DFT results

reaction Al(CH3CH(CH2)CH3)3(g) + Ru(tmm)(CO)3(g) → RuAl(s) + 3 CH3C(CH2)CH3(g) + 4/3 CH3CCH(g) + 3 CO(g) + 11/6 H2(g), tmm: trimethylenemethane | ωB97M(2) with measured sublimation enthalpies and rev-vdW-DF2's formation energy of the solid (remark: the same calculation in ωB97M-V missed its lab check) | enthalpy change of the reaction at 298 K 4.42 eV
Si-H bond cleavage in Si(SiH3)3-H (Si cluster model) by aqueous HF, 4 additional explicit water molecules, 1 M etchant, associative mechanism | LC-ωPBE-D3(BJ)/SMD//B3LYP-D4 (remark: this method missed its lab check; the vibrations don't confirm a saddle) | G_rel of the 1st TS (Si–F formation with 2-fold H transfer, 25 °C, separated reactants as reference) 90.3 kJ mol⁻¹
In at the (20-21)[1-210] symmetric tilt grain boundary in hcp Ru, most stable site, one solute atom per 0.72 nm² | DFT-r2SCAN | minimum In-Ru distance from the solute 2.74 angstrom | Bader charge of the In solute 0.58 e | indium solute atomic volume from Voronoi analysis 15.7 Å^3
copper (Cu) in Fm-3m, atomic silicon adsorbed on the (111) surface, Si* in the middle of the terrace (CN = 3 to terrace Cu), one adsorbate per 7.6 Å step length, non-reconstructed (332) vicinal slab, 11.7 Å terraces, close-packed B-step with a triangular microfacet | DFT-PBEsol (remark: not checked against measurements) | energy relative to the most stable terrace site 0.04 eV
θ-Al2O3 in C2/m, F on O's site next to interstitial H, charge -1, spin 1/2, on the O site with 3 Al at a mean 1.83 Å, about C1 symmetry, nucleus: Al with 3 O at 1.76 to 1.80 Å and 1 F at 1.93 Å, with the most spin | DFT-HSE06 (remark: this charge is never the stable one; the isotropic part lacks core polarization) | aluminum-27 A-tensor principal value closest to zero 641 MHz | ²⁷Al principal hyperfine constant Aii (middle in magnitude) 644 MHz | principal ²⁷Al hyperfine coupling of largest magnitude 729 MHz
SiHCl3* → SiCl3* + H* on Ni/Si-terminated NiSi(111) with 1.9 acac per nm², 1.54 nm² cell, acac: acetylacetonate | optB88-vdW//rev-vdW-DF2 (remark: the same calculation in rev-vdW-DF2 missed its lab check on clean surfaces' barriers; the clean surface's cell may differ in width) | ΔΔE_TS (covered − clean, each vs. gas phase) 0.00 eV
hydroxylated α-cristobalite SiO2(101) (single silanols, 4.9 OH/nm²), loss peak (mostly the Si-O stretch of O bonded to Ge and Si; the higher in wavenumber of 2 such) in the infrared difference spectrum (after less before, reacting groups only, field normal to the surface, 20 cm-1 line width) of the step Ge-O-H* + HfCl4 → Ge-O-HfCl3* + HCl (earlier: GeCl4 binds at O-H and loses Cl as HCl, then H2O replaces the grafted group's Cl with OH, releasing HCl (three times)), cell area 1.6 nm² | r²SCAN+rVV10 (remark: not checked against measurements; the product may have lower forms) | IR band strength lost per cell, taken as that of one line with the same peak amplitude 280 km/mol
Si dangling bond with one Ge, one O and one Si neighbour near the interface of HfO2/SiO2 on (001)-oriented Si0.5Ge0.5 strained to Si, 0.4 Å into the Si0.5Ge0.5 from interface 4, the lower (001) face of Si0.5Ge0.5 against SiO2, total charge 0, reaction: Si-H + H2O → Si-OH + H2 | r²SCAN+rVV10 + transition-state theory with a kT/h prefactor (remark: one path at one site in one model; the products have a lower arrangement; not checked against measurements) | log10 of the reverse-reaction rate per second with zero-point vibrational energy correction, 125 °C -4.9 | log10 of the reverse-reaction rate per second with zero-point vibrational energy correction, 400 °C 2.6
Si-O bond scission in SiF3-OHf(OH)3 (Hf silicate cluster model) by aqueous F⁻, 3 additional explicit water molecules, 1 M etchant, associative mechanism | PBE0-D3(BJ)/SMD//B3LYP-D4 (remark: this method missed its lab check; includes the metal's uptake of water; the metal may hold too few waters; forms with a further bridge, which can be much lower, were left out) | Gibbs free energy of the reactant complex relative to the separated reactants at 25 °C -29.8 kJ mol⁻¹ | relative Gibbs energy of TS1 (Si-F formation, 25 °C, separated reactants taken as zero) -17.1 kJ mol⁻¹ | ΔG(INT1, adduct) at 25 °C relative to separated reactants -38.7 kJ mol⁻¹ | free energy of the second transition state (2 hydrogen transfers) with respect to the isolated reactants at 25 °C -3.9 kJ mol⁻¹ | G_rel of intermediate 2 (adduct, 25 °C, reference: reactants at infinite separation) -18.9 kJ mol⁻¹ | free energy of the third transition state (Si–O bond forming, hydrogen transfer) with respect to the isolated reactants at 25 °C 1.7 kJ mol⁻¹
threefold-coordinated Si atom (two Si neighbors, one O neighbor, one dangling bond) near the substrate interface in Si(001)/SiO2/HfO2 model 2, 0.5 Å into the Si from interface 1, the upper (001) face of Si against SiO2, total charge 0, reaction: Si• + HF → Si-F + H | DFT-HSE06 (remark: one path at one site in one model; the released atom ends up bonded, not free; an end point may not be fully relaxed; the reactants have a lower arrangement; not checked against measurements) | relative energy of the initial state (zero: separated neutral dangling bond and HF gas molecule) -0.19 eV
single H2S molecule on a free-standing h-BN monolayer containing a ten-atom hole of two fused rings, with one H on each of its 8 rim atoms, side-asymmetric relaxed defect, upper side defined by convention | HSE06-D3(BJ) on r²SCAN+rVV10 geometries (remark: r2SCAN+rVV10 missed its lab check on the few such cases measured; partly strain, at r2SCAN+rVV10's lattice constant) | energy at the translocation transition state relative to the isolated gas species and membrane 0.375 eV | permeation barrier measured from the upper-side physisorbed state 0.61 eV
TS for inward diffusion of N into the stepped Rh(211) surface, between the most favorable site in the first 2.15 Å below the surface and the most favorable one 2.15–4.3 Å down, 1.4 N atoms/nm² | rev-vdW-DF2 | maximum host-atom displacement 0.46 angstrom | host deformation energy 1.32 eV
Si0.5Ge0.5(100)-2×1 capped with one H per dimer atom, etch step H(g) → H (on its neighbour Si), with the surface's Ge-Si parted (the first reaction of H• near the Ge-Si back bond of (*Si)2GeH2; once the site has reacted with 1 H2), near the site: one Si atom starts bonded to Si at 2.36, Ge at 2.38, Ge at 2.39, Ge at 2.40 Å, 1.22 nm² cell | HSE06-D3(BJ)//r²SCAN+rVV10 with a ωB97M-V cluster correction (remark: not checked against measurements; one random arrangement of the alloy) | reaction energy from the separated reactants to the product -1.00 eV
a-InGaZnO4 (low density, 5.53 g/cc), In atom (bonded to 5 O and 1 H; to 5 O without the defect; 2.11 Å from the defect) at an O vacancy holding two H (charge 0; as two H on metals; the missing O was bonded to 3 In and 1 Ga; nearest metals Ga at 1.9 Å, In at 2.3 Å, In at 2.4 Å, In at 2.8 Å and Zn at 3.3 Å) | HSE06 on r²SCAN geometries (remark: such values missed their lab check, which had only other elements; a learned potential made the glass; includes a lasting rearrangement of the glass) | ¹¹⁵In nuclear quadrupole coupling constant (C_Q) 286 MHz
hydroxylated monoclinic HfO2(-111), with 2.3 terminal OH, 2.3 bridging OH and 2.3 H2O per nm², C atom (bonded to 2 C and N) of intact adsorbed aniline, coverage 0.76 per nm² | r²SCAN+rVV10 | interatomic distance between bonded C atoms 1.39 angstrom | length of the C–N bond 1.42 angstrom | vertical distance above the highest heavy atom of the adsorbate-free surface 1.3 angstrom
reaction Ti(CH3)Cl3* → Ti(CH2)Cl3* + H* on Al-terminated γ-TiAl(110) precovered with 8.8 H per nm², surface cell area 1.37 nm² | harmonic transition-state theory on RPBE//rev-vdW-DF2 (remark: may be too fast, as any rise to the separated fragments isn't counted) | lg(k_fwd/s⁻¹) at 200 °C 0.6 | lg(k_fwd/s⁻¹) at 300 °C 2.8 | lg(k_fwd/s⁻¹) at 400 °C 4.3 | log10 of the unblocked reaction probability per gas-surface encounter at 300 °C (no blocking by the layer) -4.7
surface decomposition of SiFI* to SiF* + I* on the Si termination of Mo5Si3(110) | rev-vdW-DF2 (remark: not checked against measurements) | energy of reaction with all species adsorbed separately -0.58 eV
β-gallium sesquioxide in C2/m, Ca-Zn pair (Ca_Ga–Zn_Ga), charge -1, spin 1/2, on the Ga site with 4 O at a mean 1.84 Å and the Ga site with 6 O at a mean 2.00 Å, about C1 symmetry, nucleus: Ga with 4 O at 1.83 to 1.87 Å, 3.38 Å from the atom with the most spin | DFT-HSE06 (remark: the isotropic part lacks core polarization) | isotropic hf interaction constant a of ⁶⁹Ga -16.4 MHz | dipolar hyperfine coupling T(⁶⁹Ga) (A∥ = A_iso + 2T) 0.41 MHz
CH3CCH adspecies on the Al termination of NiAl(100) | detailed balance with unit sticking on RPBE//rev-vdW-DF2 (remark: the same calculation in rev-vdW-DF2 missed its lab check on binding energies) | lg(k_des/s⁻¹) at T = 200 °C -4.8 | lg(k_des/s⁻¹) at T = 300 °C -0.9 | lg(k_des/s⁻¹) at T = 400 °C 1.8
otherwise H-covered Si(110), band of the Si-H stretch of SiH bonded to Ge and two Si (one mode per cell) beside the reacting site before the step PH3(g) → PH2* + H* (at two bonded surface atoms (bare Ge and bare Ge)), 1.3 nm² cell | r²SCAN+rVV10 | avg. bond length (stretching bonds) 1.497 angstrom | Cartesian interatomic force constant along the bond 15.6 eV/Å²
a-Ga-Zn-O (cation ratio Ga:Zn = 1:5), O atom (bonded to 4 Zn; 3.40 Å from the defect) at an O vacancy holding two H (charge 0; as two H on metals; the missing O was bonded to 1 Ga and 3 Zn; nearest metals Ga at 1.6 Å, Zn at 2.1 Å, Zn at 2.2 Å, Zn at 3.0 Å and Zn at 3.5 Å) | HSE06 on r²SCAN geometries (remark: such values missed their lab check; a learned potential made the glass; includes a lasting rearrangement of the glass) | NQCC C_Q for ¹⁷O 4.44 MHz
clean GaAs(001)-c(4×4)β surface, neutral S atom on As's site, 1.28 nm² surface cell | r²SCAN+rVV10 (remark: this method missed its lab check; includes a rearrangement of the surface; may include the trapping of the dopant's carrier) | segregation energy from the eighth atomic layer to the second atomic layer (a fourfold site next to two anions) (negative if favourable) -0.27 eV | segregation energy from the eighth atomic layer to the second atomic layer (a threefold site next to one anion) (negative if favourable) -0.78 eV
a Ga vacancy near the interface of Al2O3 on In0.5Ga0.5As(110), 1.0 Å into the In0.5Ga0.5As from interface 1, the upper (110) face of In0.5Ga0.5As against Al2O3, at a site bonded to 3 As + 1 O, Fermi level at the VBM of In0.5Ga0.5As, against α-Ga | DFT-HSE06 (remark: one site in one model; the defect moves or rebonds away from this site; includes a wider rearrangement of the stack; not converged with the cell's size; a hybrid's energy for a metal is a doubtful reference; not checked against measurements) | formation energy of the +2 charge state 1.95 eV | formation energy of the +1 charge state 1.66 eV
single Au adatom at a close-packed step on vicinal Pt(100) | DFT-PBEsol | total-energy difference, adatom at the base of the step minus adatom on the terrace -0.114 eV
Al(CH3) adsorbed on Al/Ir-terminated IrAl(110) precovered with 9.8 Al per nm², 1.02 nm² cell | rev-vdW-DF2 (remark: an adsorbed state may be short-lived; the search may have missed a lower arrangement of the layer) | q_Bader(ads) 1.13 e | adsorbate-induced work function change -0.03 eV | top harmonic vibrational frequency of the adsorbed species 3004 cm^-1
zinc substituting for aluminum near the interface of amorphous Al2O3 on amorphous InGaZnO4, 0.0 Å into the amorphous InGaZnO4 from interface 1, at a site bonded to 5 O, Fermi level at the VBM of amorphous InGaZnO4, against hcp Zn and fcc Al | DFT-HSE06 (remark: one site in one model; a hybrid's energy for a metal is a doubtful reference; not checked against measurements) | formation energy of the +1 charge state 4.21 eV | formation energy of the 0 charge state 6.15 eV | formation energy of the -1 charge state 7.34 eV
moly disilicide (MoSi2) in P6222, C40 phase, under uniaxial tensile stress along [0001] | DFT-PBEsol (remark: not checked against measurements; treated as a metal, though r2SCAN gives it a small gap; in r2SCAN an instability sets in before the peak) | engineering strain at the peak of the tensile stress–strain curve 27.5 %
free-standing (100) film of 6 cation layers cut from body-centred tetragonal (P42/mnm) ZnO, indices based on a 5.5 × 5.5 × 3.3 Å unit cell, 2×1 supercell, coverage of 2 HF per 36 Å² on each side | r²SCAN+rVV10 (remark: the same calculation in HSE06 missed its lab check; sensitive to the arrangement of H; the k-mesh can miss a band edge) | bulk-referenced ionization potential (average of the two surfaces) 7.09 eV
CoSi2(111) (Si/Co/Si trilayer termination) + 12.8 Br/nm² (adsorbed on the bare surface), reaction HBr(g) → Br(surface) + 1/2 H2(g), 1.10 nm² surface cell | r²SCAN+rVV10 (remark: not checked against measurements; a rebuilt layer, which a real surface needn't reach) | cumulative average reaction energy up to this coverage, starting from zero -0.96 eV
zinc-blende indium monophosphide in F-43m, In-on-P antisite, charge -1, spin 1/2, about Cs symmetry, nucleus: In with 3 P at 2.56 to 2.61 Å and 1 In at 2.65 Å, 2.65 Å from the atom with the most spin, mean of 2 alike | DFT-HSE06 (remark: the isotropic part lacks core polarization) | principal ¹¹⁵In hyperfine coupling constant of smallest magnitude 113 MHz | intermediate-magnitude principal value of the ¹¹⁵In hyperfine tensor 121 MHz | A(¹¹⁵In) principal value (largest in magnitude) 171 MHz
CuBr(110), reaction Cu(CO)2* + Br* → Cu vacancy + CuBr(CO)2(g) at a top Cu atom (originally bonded to 3 Br), 1.78 nm² cell | r²SCAN+rVV10 (remark: not checked against measurements; a state may be metastable; the whole slab distorted, so it may not be the real surface) | energy cost of releasing the etch product from the surface into the gas phase 1.94 eV
the second transition state in the aqueous cleavage of the Si-N bond of Si(OH)3-NH2 (a cluster model of silicon nitride) by HF, 2 further explicit waters, etchant at 1 mol/L, associative path; at this point: Si-N breaks | ωB97M-V/SMD//B3LYP-D4 | Wiberg bond index (WBI) for the Si-N bond to the departing group 0.22 | IAO charge on the central Si atom 1.94 e | IAO charge q(N) of the leaving atom -0.81 e